Task: estimate the r2SCAN+rVV10 result for HgKAs (#194).
Answer: ρ 6.01 g cm⁻³, ΔE vs. competing phases -40 meV/atom, atomization energy per atom 2.02 eV/atom and density of states at the Fermi level 0.03 per eV per atom

Q: What does r2SCAN+rVV10 give for SnPo (#225)?
A: The shear modulus G is 29 GPa and the Young's modulus is 73 GPa.

Task: estimate the GGA-PBEsol result for the (102) surface of CrCoAl2 (P4/mmm).
Answer: E_surf 1.90 J m-2

Task: estimate the r²SCAN result for MnCsTe2 (#119).
Answer: E_f -0.77 eV/atom

Q: What does r²SCAN give for Pd2FeSb2 (#187)?
A: The V/N is 18.4 Å³/atom.

Q: What does r²SCAN give for the (110) surface plane of Mn5TcCr4H10 (#123)?
A: The E_surf is 1.37 J m-2.

Q: What does r2SCAN+U give for NiSr3O5 (#15)?
A: The ρ is 5.38 g cm⁻³ and the ΔE vs. competing phases is 12 meV/atom.

Q: What does r2SCAN+rVV10 give for Cu4TiAs2P2 (#156)?
A: The V/N is 15.7 Å³/atom.

Task: estimate the r2SCAN+rVV10 result for LaAl3Te6 (P2/c).
Answer: E_f -0.86 eV/atom

Q: What does r²SCAN give for W5Ge3 (#140)?
A: The net spin moment is 0.00 μ_B/atom.

Q: What does r2SCAN+U+rVV10 give for Li2CuO2 (dilithium cuprate) (#71)?
A: The bulk modulus B_0 is 103 GPa.

Q: What does r²SCAN give for Nb2Sr3As4 (#115)?
A: The ρ is 5.37 g cm⁻³, the ΔE vs. competing phases is 223 meV/atom, the atomization energy per atom is 4.19 eV/atom and the density of states at the Fermi level is 0.60 per eV per atom.